Simulation summary

Y7Ga3N2 (space group P2/m), Cd_Ga defect (16-fold site), 1 of 6 replaced; SG4; density of states within about 0.4 eV of the Fermi level: 0.532 states/eV per atom
Pd5Ni (space group P4/mmm), (110) surface, 5.8 Å film; r2SCAN; density of states within about 0.2 eV of the Fermi level: 1.157 states/eV per atom; spin polarisation near the Fermi level: -56.00 %; largest spin moment on one atom: 1.268 μB
Rh5CuAl6 (space group Immm); SevenNet-l3i5 (machine-learned potential); bulk modulus: 180 GPa
Hf4SnGe (space group P4/mcc), (101) surface, 4.2 Å film; optPBE-vdW; calculated band gap: 0.00 eV
FeCoHfSi2 (space group I-4m2), (100)-oriented surface, thickness t = 7.5 Å; HSE06 (remark: doubtful: it includes the strain energy of another functional's geometry); surface energy: 2.95 J/m²
MgVN2 (space group R-3m), (11-20) surface, 7.2 Å film; r2SCAN; surface energy: 2.21 J/m²
C-type Lu2Si2O7, Cr_Si defect, 1 of 6 replaced; HLE16; net spin moment of the cell: 2 μB; largest spin moment on one atom: 2.231 μB
ordered Hf2Mo0.5W0.5Si2 (space group P4/m); LDA (remark: doubtful: it includes the strain energy of another functional's geometry); energy of mixing from Hf2WSi2 and Hf2MoSi2 in the P4/mbm structure: 7.723 meV/atom
In6P5As (space group Pm), Te_P defect (site 2 of 5), 1 of 10 replaced; TPSS (remark: doubtful: it includes the strain energy of another functional's geometry); substitution energy: 0.56 eV
Ca2PdAu, slab model of the (110) surface, thickness ~10 Å, Ba replacing the outermost Ca atoms; r2SCAN; work function: 1.99 eV
B7P4AsSb2 (space group Cm), neutral B vacancy (site 7 of 7), 42-atom cell, from the pure elements; MS1 (remark: doubtful: it includes the strain energy of another functional's geometry); formation energy: 2.14 eV
ScPdIn2 (space group Cmcm), (001)-oriented surface, thickness t = 3.6 Å; PBEsol; density of states within about 0.2 eV of the Fermi level: 1.440 states/eV per atom
ordered Ga0.5Al0.5Se0.5S0.5 (space group P3m1), 2D sheet, thickness of 4 layers; PBEsol+D3 (remark: doubtful); ionization potential: 4.15 eV
Ta4GaTe2Se2S4 (space group Imm2); PET-MAD-S 1.6 (machine-learned potential); shear modulus (Hill average): 17.52 GPa; Young's modulus (Hill average): 47.73 GPa; highest zone-centre vibration of the computed cell: 365.6 cm⁻¹; Poisson's ratio (Hill average): 0.362; longitudinal speed of sound in a polycrystal: 3.316 km/s; transverse speed of sound in a polycrystal: 1.540 km/s
BaCuCrAs2 (space group I-4m2), (100)-oriented surface, thickness t = 8.1 Å; MVS; work function: 3.80 eV
θ-Al2O3 (space group C2/m), Nb substituting for Al (6-fold site), 1 in 12; PBEsol; substitution energy: 4.03 eV
Ga7As3Sb4 (space group Cm), Pb_Ga defect (site 5 of 7), 1 of 21 replaced; HSE06; calculated gap between filled and empty levels: 0.000 eV
BaPtIn3 (space group P4/nmm), (100)-oriented surface, thickness t = 4.8 Å; r²SCAN+SOC; calculated band gap: 0.00 eV
SrInClBr2 (space group P21/m); r2SCAN; volume: 34.5 Å³ per atom
HfWSi (space group Pnma), Zr substituting for Hf, 1 in 8; optB88-vdW; density of states within about 0.4 eV of the Fermi level: 0.396 states/eV per atom
Co2PtNi3 (space group Amm2); r2SCAN; longitudinal speed of sound in a polycrystal: 5.381 km/s; transverse speed of sound in a polycrystal: 2.698 km/s; elastic Debye temperature: 398.5 K
MgCo4Ga3 (space group R-3m); LDA; density of states within about 0.4 eV of the Fermi level: 0.550 states/eV per atom
Mn4Fe2PtNi3 (space group P4mm); PET-OMat-S (machine-learned potential) (remark: without LO-TO splitting); highest zone-center phonon frequency: 277 cm⁻¹
ordered In0.6Ga0.4P0.4As0.6 (space group Cm); HSE06; calculated widest gap near the Fermi level: 0.963 eV; calculated gap between filled and empty levels: 0.963 eV
Zr3RuFe2 (space group P4/mmm), neutral V_Zr defect (14-fold site), relative to the pure elements, supercell of 24 atoms; PBEsol; formation energy: 4.11 eV
HfPt3Se8 (space group P-3m1), neutral V_Pt defect (site 2 of 2), relative to the pure elements, supercell of 36 atoms; SOGGA (remark: doubtful: it includes the strain energy of another functional's geometry); formation energy: 2.83 eV
ZrIrAs (space group P-62m), (10-10)-oriented surface, thickness t = 5.7 Å; HSE06 (remark: doubtful: the cells may differ in a second way, such as a distortion that only some of them made, so their differences needn't come from the stated change); work function: 3.75 eV
TiNbGa6 (space group P4/mmm); TM; density of states within about 0.4 eV of the Fermi level: 0.257 states/eV per atom
ordered AlAs0.25P0.25Sb0.5 (space group P2/m); LDA (remark: doubtful: it includes the strain energy of another functional's geometry); energy of mixing from Al2AsSb and Al2PSb in the R-3m structure: 3.630 meV/atom
W3Al8 (space group C2/m), (100)-oriented surface, thickness t = 13.4 Å; HSE03; calculated band gap: 0.00 eV
In4Ga4N7As (space group Pm), Cd_Ga defect (site 2 of 4), with 25% cadmium; HSE06; density of states within about 0.4 eV of the Fermi level: 0.081 states/eV per atom
Na2PtI6 (space group R-3); rev-vdW-DF2; formation energy: -0.92 eV per atom